[MACE-MPA-0 (machine-learned potential)] monoclinic Li2ZrO3 (space group C2/c): volume = 10.5 A^3/atom
[PBE+D3(BJ)] trigonal MgHg₂S₂Se (space group P3m1, No. 156) (remark: doubtful: it includes the strain energy of another functional's geometry): E_form = -0.61 eV per atom
[PBE] Ni2B (space group I4/mcm), S substituting for B, 25% S: D(E) averaged from about 0.4 eV below to about 0.4 eV above E_F = 0.493 states/eV per atom
[RPBE] rhombohedral GaAlP₂(112̄0) (space group R3m, No. 160), 7.8 Å thin film: EA = 4.01 eV
[r2SCAN] rhombohedral InAlPSb (space group R3m, No. 160), beryllium dopant on an aluminum site, dopant: Be, 25%: computed largest energy gap near the Fermi level = 0.575 eV, computed occupied-unoccupied gap = 0.000 eV
[PBE] tetragonal WO₃ (space group P4/nmm, No. 129), neutral vacancy on the oxygen sublattice (next to 1 W), supercell size: 32 atoms: computed largest energy gap near the Fermi level = 0.789 eV, computed occupied-unoccupied gap = 0.000 eV; vs measured: undoped WO3 (phase not stated): band gap = 2.8 eV (indirect, approximate)
[r2SCAN] tetragonal ZrTi₂Ga₄ (space group I4/mmm, No. 139), tantalum dopant on a zirconium site, 1 of 4 replaced: D(E) averaged from about 0.4 eV below to about 0.4 eV above E_F = 0.576 states/eV per atom
[LDA] trigonal Ge₂SiC(112̄0) (space group P3m1, No. 156), 5.3 Å thin film: D(E) averaged from about 0.2 eV below to about 0.2 eV above E_F = 0.651 states/eV per atom
[PBEsol] WC-type WN: E_form = -0.29 eV per atom; vs measured: formation enthalpy = -24.5 kJ/mol, or -0.127 eV/atom (δ, WC-type, 298 K)
[PBEsol] cubic BaSrNb₂O₆ (space group Fm3̄m, No. 225), neutral oxygen self-interstitial, supercell size: 30 atoms: D(E) averaged from about 0.4 eV below to about 0.4 eV above E_F = 0.221 states/eV per atom
[PBEsol] TaW3S8 (space group Pmm2): D(E) averaged from about 0.4 eV below to about 0.4 eV above E_F = 0.212 states/eV per atom
[r2SCAN+rVV10] RuNi3N (space group C2/m), (010) surface, 11.8 Å film: work function φ = 4.98 eV
[vdW-DF-C09] monoclinic SbGaSe₂Te (space group C2/m, No. 12): volume = 26.2 A^3/atom
[r2SCAN] hcp Pd, neutral interstitial nitrogen, supercell size: 36 atoms (remark: doubtful): D(E) averaged from about 0.4 eV below to about 0.4 eV above E_F = 1.405 states/eV per atom
[PBEsol] orthorhombic Ga₃Al₂AsSb₄ (space group Imm2, No. 44): volume = 27.6 A^3/atom
[CHGNet 0.3.0 (machine-learned potential)] delafossite PdCoO₂(112̄0), 5.7 Å thin film: surface formation energy = 0.62 J/m^2
[PBE] N-phase NaNbO₃, phosphorus dopant on an oxygen site, 1 of 18 replaced: lattice parameter a = 5.642 Å, c-axis lattice parameter = 14.18 Å, avg. dopant–NN distance = 2.433 Å, volume change per atom = 4.472 %
[PBEsol] orthorhombic MoP₂(010) (space group Cmc2₁, No. 36), 11.2 Å thin film: average nearest-neighbor distance ⟨d_NN⟩ = 2.265 Å, separation of the film's two opposite outermost atomic planes = 10.08 Å, min. internuclear distance = 2.150 Å
[HSE03] C, two-dimensional (2D) nanosheet, +3.2% in-plane biaxial strain (remark: doubtful): work function φ = 4.54 eV
[PBE] rock-salt HfC (space group Fm-3m), (110) surface, 9.8 Å film (remark: doubtful: it includes the strain energy of another functional's geometry): surface formation energy = 3.64 J/m^2; vs measured: HfC (phase not stated): mean surface energy = 2.13 J/m² (1723 K, multiphase equilibrium)
[LAK] SnCSi6 (space group R3m): D(E) averaged from about 0.4 eV below to about 0.4 eV above E_F = 0.057 states/eV per atom
[PBEsol] monoclinic LiYO2 (space group P21/c): E_form = -3.01 eV per atom
[PET-OMat-S (machine-learned potential)] InGaN2 (space group Pmn21), (100) surface, 5.1 Å film: surface formation energy = 1.35 J/m^2
[PBEsol] MgCd2ZnSe4 (space group I-4): Θ_D (elastic) = 212.2 K
[r2SCAN] CoNiCu (space group I4mm), (110) surface, 7.1 Å film: net spin moment = 0.85 μ_B/atom
[r2SCAN+D4] rhombohedral Hg₂AsI (space group R3m, No. 160): E_form = -0.17 eV per atom
[PBEsol] ZnGeCl6, sheet: VBM depth below vacuum = 7.75 eV
[PBEsol] α-Ta2C (space group P-3m1): E_form = -0.65 eV per atom; vs measured: formation enthalpy = -210 kJ/mol (298.15 K)
[PBE] monoclinic In₃GaN₄ (space group Cm, No. 8): computed E_gap = 0.00 eV
[PBEsol] B2 AgSc (space group Pm-3m), (110) surface, 12.0 Å film: surface formation energy = 1.26 J/m^2
[PBEsol] tetragonal ScAlN₂(110) (space group P4/mmm, No. 123), 4.3 Å thin film: surface formation energy = 1.24 J/m^2
[optB88-vdW] monoclinic In₅P₄As (space group Cm, No. 8), sulfur dopant on a phosphorus site (site 3 of 4), 1 of 12 replaced: computed occupied-unoccupied gap = 0.000 eV